Simulation summary

Mo2SSe2Te (space group P21/m), 2D sheet, 2-layer-thick film
functional: r²SCAN+D3(BJ)
mean distance to the nearest neighbour: 2.492 Å
height between the outermost atoms: 10.45 Å
mean spacing of the layers: 7.039 Å